Computed values

Formula  System  Functional  Remark  Binding energy (positive if bound) relative to interstitial F 4.2 Å into the amorphous HfO2 (Fermi level at the CBM of GaN) [eV]
O vacancy plus F close to the interface between HfO2 and the (0001) face of GaN  amorphous HfO2 on GaN(0001) (Ga face), interface no. 1, 0.8 Å from the interface into the HfO2  DFT (r2SCAN)  one site in one model; includes a wider rearrangement of the stack; not checked against measurements  0.84